First-principles data

r2SCAN+SOC predicts that a neutral Pd vacancy (site 1 of 3) in Ba2SrPd9 in C2/m (36-atom cell, from the pure elements) (remark: doubtful: it includes the strain energy of another functional's geometry) has a defect formation enthalpy ΔH<sub>f</sub> of 1.3 eV.